DFT results

| Crystal | System | Functional | Remark | Result |
|---|---|---|---|---|
| Al2O3/Al0.25Ga0.75N(0001) | N vacancy with added F (charge 0; 0.6 Å into the Al0.25Ga0.75N from the interface at the Ga face (0001) of Al0.25Ga0.75N; nearest its centre are F at 0.0 Å, Al at 1.8 Å and Ga at 1.9 Å) in a stack | PBEsol on HSE06 geometries | atoms' shifts narrowly missed their lab check; one small model of the interface; the glass has partly ordered | initial-state Al 2p binding-energy shift caused by the defect (one atom 3.2 Å from the defect's centre) -0.07 eV; initial-state N 1s binding-energy shift caused by the defect (one atom 3.3 Å from the defect's centre) 0.24 eV; initial-state N 1s binding-energy shift caused by the defect (one atom 3.5 Å from the defect's centre) 0.33 eV; initial-state Al 2p binding-energy shift caused by the defect (one atom 3.5 Å from the defect's centre) -0.09 eV |
| a-Al2O3 on a-InGaZn4O7 | interstitial O (charge -2; 0.6 Å into the amorphous Al2O3 from the interface; nearest its centre are O at 0.0 Å, Al at 1.8 Å and Al at 1.9 Å) in a stack | PBEsol on HSE06 geometries | atoms' shifts narrowly missed their lab check; one small model of the interface; includes a wider rearrangement of the stack | initial-state Al 2p binding-energy shift caused by the defect (one atom 1.8 Å from the defect's centre) -0.81 eV; initial-state Al 2p binding-energy shift caused by the defect (one atom 1.9 Å from the defect's centre) -0.55 eV; initial-state Ga 2p binding-energy shift caused by the defect (one atom 2.0 Å from the defect's centre) -1.04 eV; initial-state O 1s binding-energy shift caused by the defect (one atom 2.4 Å from the defect's centre) -1.09 eV; initial-state O 1s binding-energy shift caused by the defect (one atom 2.5 Å from the defect's centre) -0.39 eV; initial-state O 1s binding-energy shift caused by the defect (one atom 2.6 Å from the defect's centre) -1.24 eV |
| a-Al2O3 on a-SiO2 | O vacancy (charge 0; 5.2 Å into the amorphous Al2O3 from the interface; nearest its centre are Al at 1.9 Å, Al at 2.1 Å and Al at 2.1 Å) in a stack | PBEsol on HSE06 geometries | atoms' shifts narrowly missed their lab check; one small model of the interface | initial-state Al 2p binding-energy shift caused by the defect (one atom 1.9 Å from the defect's centre) -0.08 eV; initial-state Al 2p binding-energy shift caused by the defect (one atom 2.1 Å from the defect's centre, the lower in value of 2 sorts there) -0.18 eV; initial-state Al 2p binding-energy shift caused by the defect (one atom 2.1 Å from the defect's centre, the higher in value of 2 sorts there) 0.02 eV; initial-state Al 2p binding-energy shift caused by the defect (one atom 2.3 Å from the defect's centre) 0.04 eV; initial-state O 1s binding-energy shift caused by the defect (one atom 2.5 Å from the defect's centre) 0.05 eV; initial-state O 1s binding-energy shift caused by the defect (one atom 2.6 Å from the defect's centre, the lower in value of 2 sorts there) 0.00 eV |
| Al2O3 on As-terminated In0.5Ga0.5As(001) | As dangling bond (backed by one As, one Ga and one In) with added F (charge -1; spin moment 1 μB; 0.2 Å into the In0.5Ga0.5As from the interface; nearest its centre are F at 1.4 Å, As at 1.4 Å and Al at 2.8 Å) in a stack | PBEsol on HSE06 geometries | atoms' shifts narrowly missed their lab check; one small model of the interface; the alloy is an ordered stand-in; the passivant doesn't stay bonded at the defect; the defect has rebonded away from its first site | initial-state Al 2p binding-energy shift caused by the defect (one atom 4.1 Å from the defect's centre) -0.33 eV; initial-state O 1s binding-energy shift caused by the defect (one atom 4.4 Å from the defect's centre) -0.28 eV; initial-state Al 2p binding-energy shift caused by the defect (one atom 4.7 Å from the defect's centre, the lower in value of 2 sorts there) -0.51 eV; initial-state Al 2p binding-energy shift caused by the defect (one atom 4.7 Å from the defect's centre, the higher in value of 2 sorts there) -0.30 eV; initial-state As 3d binding-energy shift caused by the defect (one atom 4.9 Å from the defect's centre) -0.05 eV |